First-principles data

Crystal; Space group; System; Functional; Remark; Result; lab value
NbSrNO₂; P4mm; -; HISS; -; "theoretical widest gap near the Fermi level 3.844 eV; theoretical gap between filled and empty levels 3.844 eV"; NbSrNO2 (phase not stated): band gap 1.8 eV
PtS; P42/mmc; Sn substituting for S, 1 in 16; DD-RSH-CAM; doubtful: a hybrid seldom loses a moment, so this one has probably kept a false state from its start; "theoretical widest gap near the Fermi level 0.729 eV; theoretical gap between filled and empty levels 0.000 eV; net spin moment of the cell 0.000 μB; largest spin moment on one atom 0.000 μB"; undoped PtS (P42/mmc): optical gap 0.8 eV (298 K)
Cs₂SiH₆; P3̄m1; -; B1WC; -; "theoretical widest gap near the Fermi level 3.095 eV; theoretical gap between filled and empty levels 3.095 eV"; -
CdZn3S3Se; Amm2; neutral Li interstitial, 32-atom cell; HSE06 hybrid DFT; -; "theoretical widest gap near the Fermi level 2.044 eV; theoretical gap between filled and empty levels 0.000 eV"; -